DFT results

crystal & system & theory & remark & result \\
\hline
gaseous Al(CH2tBu)Cl2 & name: dichloro(neopentyl)aluminium & r2SCAN-D4//ωB97X-D3(BJ) & not checked against measurements & adiabatic electron affinity 0.99 eV; anion vertical detachment energy 2.03 eV \\
gaseous RuCp(dmpd) & name: (cyclopentadienyl)(2,4-dimethylpentadienyl)ruthenium & B2GP-PLYP-D3(BJ)//ωB97X-D3(BJ) & not checked against measurements; the ion is at best metastable & adiabatic electron affinity (the anion is rearranged) -0.63 eV; anion vertical detachment energy (the anion is rearranged) 1.23 eV \\
gaseous SnH3(NMe2) & name: (dimethylamido)trihydridotin & PBE0-D3(BJ)//ωB97X-D3(BJ) & not checked against measurements; the ion is at best metastable & adiabatic electron affinity -0.10 eV; anion vertical detachment energy 1.23 eV \\
gaseous Ge(dmamp)2 & name: bis(1-dimethylamino-2-methyl-2-propoxo)germanium & B2GP-PLYP-D3(BJ)//ωB97X-D3(BJ) & not checked against measurements; the ion is at best metastable & adiabatic electron affinity (the anion is rearranged) -0.68 eV; anion vertical detachment energy (the anion is rearranged) 0.65 eV \\
gaseous Ru(OMe) & name: methoxoruthenium & PBE0-D3(BJ)//ωB97X-D3(BJ) & not checked against measurements; a ground state's spin is unsure & adiabatic electron affinity 0.88 eV; anion vertical detachment energy 1.01 eV \\
gaseous Ir(CO)(NCMe) & name: (acetonitrile)(carbonyl)iridium & ωB97M-V//ωB97X-D3(BJ) & not checked against measurements; a ground state's spin is unsure & adiabatic electron affinity 0.12 eV \\
gaseous FeH2(CO)4 & name: tetracarbonyldihydridoiron & B2GP-PLYP-D3(BJ)//ωB97X-D3(BJ) & not checked against measurements; spin-contaminated & adiabatic electron affinity (the anion is rearranged) 0.71 eV \\
gaseous BCl2(NH2) & name: aminodichloroborane & ωB97M-V//ωB97X-D3(BJ) & not checked against measurements; the ion is at best metastable; a dipole-bound anion wouldn't show in this basis & adiabatic electron affinity -0.73 eV \\
gaseous W(CF3)F4 & name: tetrafluoro(trifluoromethyl)tungsten & ωB97M-V//ωB97X-D3(BJ) & not checked against measurements & adiabatic electron affinity 3.04 eV \\
gaseous SiMe3 & name: trimethylsilyl radical & B2GP-PLYP-D3(BJ)//ωB97X-D3(BJ) & - & adiabatic electron affinity 0.77 eV \\
gaseous Ga(NH2)3 & name: triamidogallium & PBE0-D3(BJ)//ωB97X-D3(BJ) & not checked against measurements; the ion is at best metastable & adiabatic electron affinity -0.18 eV; anion vertical detachment energy 0.66 eV \\
gaseous Si(nBu)Cl2 & name: butyldichlorosilicon & ωB97M-V//ωB97X-D3(BJ) & - & adiabatic electron affinity 2.33 eV \\
gaseous CF3OCF=CF2 & name: perfluoro(methyl vinyl ether) & PBE0-D3(BJ)//ωB97X-D3(BJ) & this method's mean absolute error is over its lab check's limit & adiabatic electron affinity 0.29 eV \\
gaseous AlMe2(OAc) & name: (acetato)dimethylaluminium & CCSD(T)//ωB97X-D3(BJ) & not checked against measurements; the ion is at best metastable & adiabatic electron affinity -0.22 eV; anion vertical detachment energy 1.20 eV \\
gaseous SiH(OiPr) & name: hydrido(isopropoxo)silicon & ωB97M-V//ωB97X-D3(BJ) & not checked against measurements & adiabatic electron affinity 0.28 eV \\
gaseous BiI & name: bismuth monoiodide & ωB97M-V//ωB97X-D3(BJ) & not checked against measurements; a ground state's spin is unsure & adiabatic electron affinity 1.84 eV \\
gaseous BO & name: boron monoxide & r2SCAN-D4//ωB97X-D3(BJ) & this method's mean absolute error is over its lab check's limit & adiabatic electron affinity 2.31 eV \\
gaseous CoOBr2 & name: dibromooxocobalt & PBE0-D3(BJ)//ωB97X-D3(BJ) & not checked against measurements; the double hybrid and the other functionals disagree & adiabatic electron affinity 4.44 eV \\
gaseous VO2Cl & name: chlorodioxovanadium & ωB97M-V//ωB97X-D3(BJ) & not checked against measurements & adiabatic electron affinity 3.20 eV \\
gaseous Si(CF3)Cl & name: chloro(trifluoromethyl)silicon & r2SCAN-D4//ωB97X-D3(BJ) & this method's mean absolute error is over its lab check's limit & adiabatic electron affinity 1.95 eV \\
gaseous BCl(StBu) & name: (tert-butanethiolato)chloroboron & ωB97M-V//ωB97X-D3(BJ) & not checked against measurements & adiabatic electron affinity 1.13 eV \\
gaseous Ru(EtCp)(dmpd) & name: (2,4-dimethylpentadienyl)(ethylcyclopentadienyl)ruthenium (DER) & B2GP-PLYP-D3(BJ)//ωB97X-D3(BJ) & not checked against measurements; the ion is at best metastable & adiabatic electron affinity (the anion is rearranged) -0.67 eV; anion vertical detachment energy (the anion is rearranged) 1.15 eV \\
gaseous Ta(NH2)3 & name: triamidotantalum & CCSD(T)//ωB97X-D3(BJ) & not checked against measurements; spin-contaminated; more diffuse functions might bind the anion more; the ion is at best metastable & adiabatic electron affinity 0.05 eV; anion vertical detachment energy 0.25 eV \\
gaseous TeOBr & name: bromooxotellurium & ωB97M-V//ωB97X-D3(BJ) & not checked against measurements; a ground state's spin is unsure & adiabatic electron affinity 2.29 eV; anion vertical detachment energy 2.40 eV \\